[DFT (PBEsol)] Ag2CrO2 [#164], (10-10) slab, d_slab = 7.6 Å: work function = 4.49 eV
[r2SCAN meta-GGA] PdTl2 [#140], (101) slab, d_slab = 4.4 Å: work function = 3.89 eV